PBEsol ΔSCF on r2SCAN+rVV10 geometries gives a surface Mo atom (bonded to 10 Mo, and to C of the adsorbate; 0.1 Å above the adsorbate-free surface's top heavy atom; one of 2 alike) beside reacted CO2 (split into O (on Mo) and CO (on Mo)) on clean Mo(110) (at a coverage of 0.89/nm²) (remark: other products may be lower) a Mo 3d5/2 binding energy (referenced to the Fermi level, calibrated to one measured line) of 227.73 eV and a Mo 3d5/2 BE shift from the substrate signal of -0.17 eV. r2SCAN+rVV10 gives an F atom (in F5W; bonded to W, and to Si of the surface) of reacted WF6 (split into F5W (on Si) and F (on Si)) on bare Pnma-NiSi(010) (shortest cell edge along b) (at a coverage of 0.89/nm²) (remark: the thin slab distorts; the surface is metastable, as it has a lower form; other products may be lower) a fluorine–tungsten bond length of 2.18 Å, an adsorbate–surface F–Si bond length of 1.71 Å and a height above the topmost non-hydrogen atom of the adsorbate-free surface of 1.7 Å. r2SCAN ΔSCF on r2SCAN+rVV10 geometries predicts that a surface O atom (bonded to Zn and 2 Ga, and to In of the adsorbate; 0.5 Å below the adsorbate-free surface's top heavy atom) beside the adsorbed product of the step O-In(acac)2* + H2O → O-In(OH)(acac)* + Hacac (earlier: In(acac)3 binds at O-H and loses acac as Hacac) on amorphous InGaZnO4 with 6.9 OH per nm² (coverage 0.86 per nm²) (remark: its lab check passed, but had no case like this; one small patch, and a learned potential made the glass; the surface is metastable, as it has a lower form; the product may have lower forms) has an O 1s binding energy (referenced to the vacuum level of the adsorbate-free surface, calibrated to one measured line) of 535.54 eV, an O 1s BE shift from the substrate signal of 0.99 eV, an O 1s CLS in the initial-state approximation, relative to the substrate peak of 0.60 eV and a final-state contribution to the O 1s core-level shift relative to the substrate peak of 0.39 eV. B2GP-PLYP-D3(BJ)//ωB97X-D3(BJ) predicts that the gas-phase dissociative ionization e⁻ + PO(OMe)2 → P(OMe)2⁺ + O + 2 e⁻ (remark: not checked against measurements) has a thermochemical threshold at 0 K of 11.75 eV. r2SCAN on r2SCAN+rVV10 geometries gives a C atom (in C13H17HfO; bonded to H and 2 C; one of 3 alike) of the adsorbed product of the step O-H* + Hf(MeCp)2Me(OMe) → O-Hf(MeCp)2(OMe)* + CH4 on hydroxylated (0001) surface of α-Al2O3 with a bridging OH density of 15.3 nm⁻² (at a coverage of 0.73/nm²) (remark: the product may have lower forms) a ground-state Bader charge of C of -0.09 e, a final-state Bader charge of C, including the core-hole charge of -1.25 e, a Bader electron gain ΔN of the adsorbate in response to core ionization (overestimates the transferred charge) of 0.12 and an initial-state ΔBE(C 1s) range across like atoms (max − min) of 0.22 eV. r2SCAN+rVV10 on rescaled rev-vdW-DF2 geometries gives one tungsten atom incorporated in MnP-type RhSi at the silicon lattice site 1.4 Å below the (011) surface terminated by silicon (shortest axis b, longest axis c) (remark: the same calculation in rev-vdW-DF2 missed its lab check on pure metals; a whole plane shifted sideways, so it may depend on the slab's size) a W_Si defect formation energy with chemical potentials from solid W and solid Si of 3.45 eV. PBEsol gives N migration by the vacancy mechanism in C (space group Fd-3m) (path: the lowest for long-range travel, on C's site, paired with a vacancy of C, charge 0) (remark: the same calculation in r2SCAN missed its lab check) a minimum eigenvalue of ΔP_ij = P_ij(saddle) − ⟨P_ij(ground state)⟩, averaged over orientations, P being the elastic dipole tensor (positive for expansion) of -31.0 eV, an intermediate principal value of the saddle-point elastic dipole tensor relative to the orientation-averaged ground state (positive = expansive) of 3.0 eV and a largest eigenvalue of ΔP_ij = P_ij(saddle) − ⟨P_ij(ground state)⟩ averaged over orientations (positive for lattice expansion) of 11.8 eV. rev-vdW-DF2 gives CH3NC(CH3)NCH adsorbed on Co(0001) a shortest C–Co bond length between adsorbate and surface of 1.88 Å, a shortest N–Co bond length between adsorbate and surface of 1.98 Å, a d_max(C-N) within the adsorbate of 1.45 Å and an intramolecular C–C bond length of the adsorbed species of 1.49 Å.